First-principles data

DFT-PBEsol gives HgBeS2 (No. 26) (remark: doubtful) an ε(0) of 12.9.